compound & system & theory & remark & result \\
\hline
zincite (zinc monoxide) & Pd at the Zn position, N↑ − N↓ equivalent to 3 μB at q = +1 and 2 μB at q = 0 & r²SCAN & - & mass-weighted displacement ΔQ between the charge states (+1/0) 3.35 amu^½ Å; largest displacement of an atom between the charge states (+1/0) 0.22 Å \\
the gas-phase dissociative electron attachment e⁻ + GaH2I → GaH2⁻ + I & - & PBE0-D3(BJ)//ωB97X-D3(BJ) & not checked against measurements & thermochemical threshold energy at 0 K 2.17 eV \\
P at the (10-13)[1-210] symmetric tilt grain boundary in hcp Ru & one solute atom per 0.67 nm² & r²SCAN & this method missed its lab check & segregation energy from a substitutional site in bulk Ru (negative if bound) (most stable site) -1.11 eV \\
amorphous HfO$_2$ with a surface OH density of 6.7 nm⁻² & O atom (in ClMoO2; bonded to Mo, and to Hf of the surface) of the adsorbed product of the step O-H* + MoO2Cl2 → O-MoO2Cl* + HCl, adsorption density 0.84 nm⁻² & r²SCAN ΔSCF on r²SCAN+rVV10 geometries & its lab check passed, but had no case like this; one small patch, and a learned potential made the glass; the product may have lower forms & core-level O 1s binding energy (from the vacuum level of the adsorbate-free surface, calibrated to one measured line) 535.01 eV; core-level O 1s binding-energy shift (relative to the substrate's own line) 0.66 eV; initial-state part of the O 1s shift (relative to the substrate's own line) 0.74 eV; final-state (screening) part of the O 1s shift (relative to the substrate's own line) -0.08 eV \\